Computed values

* YZrSe3(0 1 0) surface (space group P21/m), 5.7 Å film: r²SCAN surface energy σ 0.77 J/m^2
* LuSBr (space group Pmmn), P on the S site, 1 in 8: r²SCAN+D3(BJ) (remark: doubtful) largest atomic spin magnetic moment 0.539 μ_B
* La3Bi2Te (space group Immm), (100) surface, 9.2 Å film: r²SCAN surface energy σ 0.90 J/m^2
* Ti2Sn3S6Se4 (space group P3m1), neutral Se-on-S antisite (site 4 of 6), 45-atom cell, from the pure elements: rVV10 formation enthalpy 0.36 eV
* AgCl (space group R3m): r²SCAN heat of formation -0.59 eV atom⁻¹; vs experiment: AgCl (cerargyrite, Fm-3m): formation enthalpy = -0.65849 eV/atom (298 K)
* Pb4Sn4Se2Te3S3 (space group C2/m): r²SCAN (remark: doubtful: the cell and its end members may not have kept one structure) formation energy referenced to the Cmmm phases of Pb2Sn2SeTe3 and Pb2Sn2SeS3 19.98 meV/atom
* HfS3 (space group P21/m), Y on the Hf site, 1 in 8: HSE06+D3(BJ) (remark: doubtful: it includes the strain energy of another functional's geometry) substitutional energy 0.71 eV
* MgZn2Te3(1 1 0) surface (space group C2221), 17.7 Å film: HLE16 calculated Eg 2.36 eV
* Ni2Ge3O8 (space group C2/m), (100) surface, 14.1 Å film: MACE-MPA-0 (machine-learned potential) surface energy σ 0.78 J/m^2
* CdCoC2O6 (space group R-3), N on the O site, 1 in 24: HSE (remark: doubtful) calculated widest band gap in the vicinity of the Fermi level 2.712 eV
* Ti3C2Si (space group P63/mmc), Ge on the C site, 1 in 16: GGA-PBEsol substitutional energy 3.91 eV
* LaCoGe3 (space group I4mm): HSE average DOS within approximately ±0.2 eV of the Fermi level 0.277 states/eV per atom
* Mg2NiO3(11-20) surface (space group P-3m1), 8.9 Å film: r²SCAN E_vac − E_VBM 4.22 eV
* Mg3TiRh4 (space group R-3m), neutral Mg vacancy (next to 6 Mg and 8 Rh), 32-atom cell, from the pure elements: PET-OMAD-S (machine-learned potential) formation enthalpy 3.23 eV
* Sr2Ir3AgSn4 (space group P-4m2), neutral Ir on the Sn site (site 2 of 3), 30-atom cell: GGA-PBEsol average DOS within approximately ±0.4 eV of the Fermi level 0.662 states/eV per atom
* K2VBr6 (space group Fm-3m): GGA-PBEsol calculated Eg 0.00 eV